| Crystal | Symmetry | System | Theory | Remark | Result |
|---|---|---|---|---|---|
| Sn2 V1 | - | (0001) film, ≈7 Å thick, Sn → Pb substitution at the outermost Sn sites | GGA-PBEsol | - | WF 4.08 eV |
| Mg3 Se4 Sn1 | I-42m | lead-for-tin substitution (PbSn), 1 of 5 replaced | PBEsol+D3 | doubtful: it includes the strain energy of another functional's geometry | substitution energy E_sub -0.39 eV |